Simulation summary

Task: estimate the r²SCAN result for hexagonal YCo3Al2 (P6/mmm, No. 191).
Answer: average net Bader charge per Y atom 1.65 e, average net Bader charge per Co atom -1.56 e and average net Bader charge per Al atom 1.51 e

Q: What does r²SCAN give for Y4PdPt5 (C2/m)?
A: The average net Bader charge per Y atom is 1.79 e, the average net Bader charge per Pd atom is -0.46 e and the average net Bader charge per Pt atom is -1.34 e.

Q: What does r²SCAN give for rhombohedral CaIr3Ge7 (R-3c, No. 167)?
A: The average net Bader charge per Ca atom is 1.43 e, the average net Bader charge per Ir atom is -1.02 e and the average net Bader charge per Ge atom is 0.23 e.

Task: estimate the r²SCAN result for hexagonal SrAlSi (P6_3/mmc, No. 194).
Answer: average net Bader charge per Sr atom 1.33 e, average net Bader charge per Al atom 1.14 e and average net Bader charge per Si atom -2.47 e

Task: estimate the r²SCAN result for cubic CuCo5Te8 (F-43m, No. 216).
Answer: average net Bader charge per Cu atom 0.17 e, average net Bader charge per Co atom 0.21 e and average net Bader charge per Te atom -0.15 e

Q: What does r²SCAN give for monoclinic AgAlP2O7 (P2_1/c, No. 14)?
A: The average net Bader charge per Ag atom is 0.75 e, the average net Bader charge per Al atom is 2.63 e, the average net Bader charge per P atom is 3.90 e and the average net Bader charge per O atom is -1.60 e.

Q: What does r²SCAN give for LiMgPdF6 (P42nm)?
A: The average net Bader charge per Li atom is 0.92 e, the average net Bader charge per Mg atom is 1.80 e, the average net Bader charge per Pd atom is 1.64 e and the average net Bader charge per F atom is -0.73 e.

Q: What does r²SCAN give for tetragonal SrPd2Au4 (I4/mmm, No. 139)?
A: The average net Bader charge per Sr atom is 1.46 e, the average net Bader charge per Pd atom is -0.03 e and the average net Bader charge per Au atom is -0.35 e.

Task: estimate the r2SCAN+rVV10 result for triclinic IrNb4Se10 (P-1, No. 2).
Answer: average net Bader charge per Ir atom 0.15 e, average net Bader charge per Nb atom 1.60 e and average net Bader charge per Se atom -0.66 e

Q: What does r²SCAN give for monoclinic IrPd3Sn4 (Pm, No. 6)?
A: The average net Bader charge per Ir atom is -1.01 e, the average net Bader charge per Pd atom is -0.56 e and the average net Bader charge per Sn atom is 0.67 e.

Q: What does r2SCAN+rVV10 give for monoclinic Tl2In3At5 (C2/m, No. 12)?
A: The average net Bader charge per Tl atom is 0.51 e, the average net Bader charge per In atom is 0.55 e and the average net Bader charge per At atom is -0.54 e.

Q: What does r²SCAN give for MnNi2Zn2 (C2/m)?
A: The average net Bader charge per Mn atom is 0.60 e, the average net Bader charge per Ni atom is -0.37 e and the average net Bader charge per Zn atom is 0.07 e.